Computed values

Q: What does r²SCAN + spin-orbit coupling give for monoclinic Ca₂PaScBi₄ (P2/m)?
A: The valence-band spin splitting is 0.00 meV, the valence-band linear Rashba/Dresselhaus spin-splitting coefficient is 0.00 eV Å, the CB spin splitting is 0.00 meV and the conduction-band spin-splitting coefficient α is 0.00 eV Å.

Task: estimate the r²SCAN + spin-orbit coupling result for rhombohedral NiS₂ (nickel disulfide) (R3̄m).
Answer: valence-band spin splitting 0.00 meV, valence-band linear Rashba/Dresselhaus spin-splitting coefficient 0.00 eV Å, CB spin splitting 0.00 meV and conduction-band spin-splitting coefficient α 0.00 eV Å

Task: estimate the r²SCAN + spin-orbit coupling result for orthorhombic SbSBr (antimony sulfobromide) (Pnma).
Answer: valence-band spin splitting 0.00 meV, valence-band linear Rashba/Dresselhaus spin-splitting coefficient 0.00 eV Å, CB spin splitting 0.00 meV and conduction-band spin-splitting coefficient α 0.00 eV Å

Task: estimate the r²SCAN + spin-orbit coupling result for monoclinic CsLiBeH₄ (P2₁/m).
Answer: valence-band spin splitting 0.00 meV, valence-band linear Rashba/Dresselhaus spin-splitting coefficient 0.00 eV Å, CB spin splitting 0.00 meV and conduction-band spin-splitting coefficient α 0.00 eV Å

Task: estimate the r²SCAN + spin-orbit coupling result for RbZr2(AsO4)3 (R-3c).
Answer: valence-band spin splitting 0.00 meV, valence-band linear Rashba/Dresselhaus spin-splitting coefficient 0.00 eV Å, CB spin splitting 0.00 meV and conduction-band spin-splitting coefficient α 0.00 eV Å

Task: estimate the r²SCAN + spin-orbit coupling result for C12H8Cl2N2O2Os (Pc).
Answer: valence-band spin splitting 12 meV, valence-band linear Rashba/Dresselhaus spin-splitting coefficient 0.08 eV Å and CB spin splitting 0.00 meV

Task: estimate the r²SCAN + spin-orbit coupling result for C34H22S4 (C2/m).
Answer: valence-band spin splitting 0.00 meV, valence-band linear Rashba/Dresselhaus spin-splitting coefficient 0.00 eV Å, CB spin splitting 0.00 meV and conduction-band spin-splitting coefficient α 0.00 eV Å

Q: What does r²SCAN + spin-orbit coupling give for C26H30N4S4 (P-1)?
A: The valence-band spin splitting is 0.00 meV, the valence-band linear Rashba/Dresselhaus spin-splitting coefficient is 0.00 eV Å, the CB spin splitting is 0.00 meV and the conduction-band spin-splitting coefficient α is 0.00 eV Å.

Task: estimate the r²SCAN + spin-orbit coupling result for CsCu5S3 (Pmma).
Answer: valence-band spin splitting 0.00 meV, valence-band linear Rashba/Dresselhaus spin-splitting coefficient 0.00 eV Å, CB spin splitting 0.00 meV and conduction-band spin-splitting coefficient α 0.00 eV Å

Q: What does r²SCAN + spin-orbit coupling give for C6H5Cl3Se (P-1)?
A: The valence-band spin splitting is 0.00 meV, the valence-band linear Rashba/Dresselhaus spin-splitting coefficient is 0.00 eV Å, the CB spin splitting is 0.00 meV and the conduction-band spin-splitting coefficient α is 0.00 eV Å.

Q: What does r²SCAN + spin-orbit coupling give for triclinic C₁₅H₁₇ClN₂O (P1̄)?
A: The valence-band spin splitting is 0.00 meV, the valence-band linear Rashba/Dresselhaus spin-splitting coefficient is 0.00 eV Å, the CB spin splitting is 0.00 meV and the conduction-band spin-splitting coefficient α is 0.00 eV Å.

Task: estimate the r²SCAN + spin-orbit coupling result for KPaSe2S (P4/mmm).
Answer: valence-band spin splitting 0.00 meV, valence-band linear Rashba/Dresselhaus spin-splitting coefficient 0.00 eV Å, CB spin splitting 0.00 meV and conduction-band spin-splitting coefficient α 0.00 eV Å

Q: What does r²SCAN + spin-orbit coupling give for C26H42Si2 (P-1)?
A: The valence-band spin splitting is 0.00 meV, the valence-band linear Rashba/Dresselhaus spin-splitting coefficient is 0.00 eV Å, the CB spin splitting is 0.00 meV and the conduction-band spin-splitting coefficient α is 0.00 eV Å.

Q: What does r²SCAN + spin-orbit coupling give for rhombohedral TlAl(BO₃)₂ (R3̄)?
A: The valence-band spin splitting is 0.00 meV, the valence-band linear Rashba/Dresselhaus spin-splitting coefficient is 0.00 eV Å, the CB spin splitting is 0.00 meV and the conduction-band spin-splitting coefficient α is 0.00 eV Å.

Q: What does r²SCAN + spin-orbit coupling give for monoclinic SrPd₂P₃ (P2₁/c)?
A: The valence-band spin splitting is 0.00 meV, the valence-band linear Rashba/Dresselhaus spin-splitting coefficient is 0.00 eV Å, the CB spin splitting is 0.00 meV and the conduction-band spin-splitting coefficient α is 0.00 eV Å.

Q: What does r²SCAN + spin-orbit coupling give for RbK2GaAs2 (Ibam)?
A: The valence-band spin splitting is 0.00 meV, the valence-band linear Rashba/Dresselhaus spin-splitting coefficient is 0.00 eV Å, the CB spin splitting is 0.00 meV and the conduction-band spin-splitting coefficient α is 0.00 eV Å.